orthorhombic DySI (space group #59) (at 600 K) was studied in r²SCAN+rVV10, where its frequency below which phonons contribute 50% of κL equals 55 1/cm and its frequency below which phonons contribute 90% of κL equals 238 1/cm.
monoclinic BaSc2Si3O10 (space group #11) (at 600 K) was studied in r2SCAN meta-GGA, where its frequency below which phonons contribute 50% of κL equals 58 1/cm and its frequency below which phonons contribute 90% of κL equals 365 1/cm.
tetragonal K2SrP4O12 (space group #82) (at 600 K) was studied in r2SCAN meta-GGA, where its frequency below which phonons contribute 50% of κL equals 44 1/cm and its frequency below which phonons contribute 90% of κL equals 514 1/cm.
silicon clathrate IV (at 300 K) was studied in r2SCAN meta-GGA, where its frequency below which phonons contribute 50% of κL equals 68 1/cm and its frequency below which phonons contribute 90% of κL equals 133 1/cm.
Sr3Mn2O6 (space group I4/mmm) (at 600 K) was studied in r²SCAN+U, where its frequency below which phonons contribute 50% of κL equals 77 1/cm and its frequency below which phonons contribute 90% of κL equals 328 1/cm.
orthorhombic silver chromium titanium sulfide AgCrTiS4 (space group #24) (at 300 K) was studied in r2SCAN meta-GGA, where its frequency below which phonons contribute 50% of κL equals 41 1/cm and its frequency below which phonons contribute 90% of κL equals 144 1/cm.
olivine-type NaHoGeO4 (at 600 K) was studied in r2SCAN meta-GGA, where its frequency below which phonons contribute 50% of κL equals 53 1/cm and its frequency below which phonons contribute 90% of κL equals 155 1/cm.
orthorhombic strontium bismuth phosphide Sr3BiP (space group #62) (at 300 K) was studied in r²SCAN+rVV10, where its frequency below which phonons contribute 50% of κL equals 34 1/cm and its frequency below which phonons contribute 90% of κL equals 149 1/cm.
orthorhombic Li3GaSiO5 (space group #33) (at 300 K) was studied in r2SCAN meta-GGA, where its frequency below which phonons contribute 50% of κL equals 74 1/cm and its frequency below which phonons contribute 90% of κL equals 158 1/cm.
Within r²SCAN+rVV10, trigonal Mn3Si2Te6 (manganese silicon telluride) (space group #163) (at 600 K) is found to have a frequency below which phonons contribute 50% of κL of 34 1/cm and a frequency below which phonons contribute 90% of κL of 77 1/cm.
Within r2SCAN meta-GGA, LaSF (space group P4/nmm) (at 600 K) is found to have a frequency below which phonons contribute 50% of κL of 67 1/cm and a frequency below which phonons contribute 90% of κL of 181 1/cm.
tetragonal copper gallium aluminum sulfide Cu2GaAlS4 (space group #121) (at 600 K) was studied in r2SCAN meta-GGA, where its frequency below which phonons contribute 50% of κL equals 38 1/cm and its frequency below which phonons contribute 90% of κL equals 88 1/cm.
Within r2SCAN meta-GGA, gahnite (zinc aluminate) (at 300 K) is found to have a frequency below which phonons contribute 50% of κL of 101 1/cm and a frequency below which phonons contribute 90% of κL of 303 1/cm.
Within r2SCAN meta-GGA, 18H-silicon carbide (space group #156) (at 600 K) is found to have a frequency below which phonons contribute 50% of κL of 212 1/cm and a frequency below which phonons contribute 90% of κL of 381 1/cm.
rhombohedral Sr6ScCr(BO3)6 (space group #148) (at 300 K) was studied in r²SCAN+U, where its frequency below which phonons contribute 50% of κL equals 59 1/cm and its frequency below which phonons contribute 90% of κL equals 164 1/cm.
Within r²SCAN+U, triclinic V2O3 (vanadium sesquioxide) (space group #2) (at 600 K) is found to have a frequency below which phonons contribute 50% of κL of 101 1/cm and a frequency below which phonons contribute 90% of κL of 292 1/cm.